Simulation summary

crystal & system & theory & remark & distance between F and its nearest neighbor Ti in the +1 charge state [Å] \\
\hline
rutile (titanium(IV) oxide) & fluorine interstitial ($\mathrm{F_{i}}$) & HSE & the guest may have taken a host atom's site & 2.10 \\